Simulation summary

AlIr2Mg3Li2 in P-4m2 was studied in DFT-r2SCAN, where its ratio of absorption cross-section to particle volume for a small sphere suspended in water at wavelengths of 400 to 700 nm equals 21 μm²/μm³ and its ratio of absorption cross-section to particle volume for a small sphere suspended in water at wavelengths of 700 to 1350 nm equals 4.5 μm²/μm³. GdPa2O6 in Immm was studied in DFT-r2SCAN, where its n(Gd 5d) per atom summed over filled states equals 1.1, its band center ε_5d − EF of occupied Gd states equals -6.14 eV, its n(Gd 4f) per atom summed over filled states equals 7.1, its band center ε_4f − EF of occupied Gd states equals -5.52 eV, its n(Pa 6d) per atom summed over filled states equals 1.4 and its band center ε_6d − EF of occupied Pa states equals -6.74 eV. Within DFT-r2SCAN, GaAu4Ag3 in I4/mmm is found to have an elastic shear modulus of 23.3 GPa, an elastic modulus (E) of 65.8 GPa, a Poisson's ratio σ of 0.41, a ρ_calc of 14.2 g/cc, a bulk modulus B of 123 GPa and a universal anisotropic index of 1.3. Within DFT-HSE06, C14H10Cl4Fe2N8 in P2_1/c is found to have a theoretical lowest direct bandgap of 2.96 eV. Mn3GeN in I4/mcm was studied in DFT-r2SCAN, where its elastic shear modulus equals 57.8 GPa, its elastic modulus (E) equals 146 GPa, its Poisson's ratio σ equals 0.27, its ρ_calc equals 6.66 g/cc, its bulk modulus B equals 104 GPa and its universal anisotropic index equals 0.35. Sn2RhCa2 in C2/m was studied in DFT-r2SCAN, where its bulk modulus B0 equals 59 GPa. Within DFT-r2SCAN, YSm3Li4Se8 in R-3m is found to have an effective mass of conduction electrons within the a–b plane of 0.47 m_0 and an electron effective mass me* along the c direction of 0.58 m_0. Within DFT-r2SCAN, Zr2Hf3Sc in P-62m is found to have an Im ε_inter at ħω = 3 eV of 18 and an Im ε_inter at ħω = 5 eV of 6.9. Within r2SCAN+rVV10 shifted to the HSE06 gap, Cs3Pm2AcTe6 in C2/m is found to have a refractive index at 589 nm normal to the ab plane of 2.56, a refractive index nb at 589 nm of 2.75 and an a-axis refractive index at 589 nm of 2.76. Au2K2Cs2O in C2/m was studied in r2SCAN shifted to the HSE06 gap, where its theoretical energy difference ΔE (absorption onset minus band gap) equals 0.40 eV, its optical absorption edge at 10 μm⁻¹ (direct transitions only) equals 2.67 eV, its absorption coefficient at 589 nm from direct transitions equals 0.00 per μm and its η_max of an ideal 0.5 μm thick solar cell (direct transitions only) equals 15.2 %. Y6Ge2AsTe3 in C2/m was studied in r2SCAN+rVV10, where its Im ε_inter at ħω = 3 eV equals 8.4 and its Im ε_inter at ħω = 5 eV equals 10. Within DFT-r2SCAN, Ca3Zn2In in Cmmm is found to have an elastic tensor component C11 of 76.3 GPa, an elastic tensor component C12 of 4.8 GPa, an elastic tensor component C13 of 29.7 GPa, an elastic tensor component C22 of 78.2 GPa, an elastic tensor component C23 of 27.2 GPa and an elastic tensor component C33 of 54.8 GPa. Ga6Rh in C2/c was studied in DFT-r2SCAN, where its R(450 nm) equals 66 %, its R(550 nm) equals 67 %, its R(633 nm) equals 68 % and its R(650 nm) equals 68 %. ZnAu2Ag in Cmmm was studied in DFT-r2SCAN, where its mean atoms-in-molecules (AIM) charge on Ag equals 0.19 e, its mean atoms-in-molecules (AIM) charge on Au equals -0.38 e and its mean atoms-in-molecules (AIM) charge on Zn equals 0.57 e. PdPt3B2 in Pm was studied in DFT-r2SCAN, where its formation energy equals -0.30 eV/atom. Within r2SCAN+U, V2FeCuO7 in C2 is found to have an elastic shear modulus of 37.6 GPa, an elastic modulus (E) of 101 GPa, a Poisson's ratio σ of 0.35, a ρ_calc of 4.18 g/cc, a bulk modulus B of 108 GPa and a universal anisotropic index of 1.0.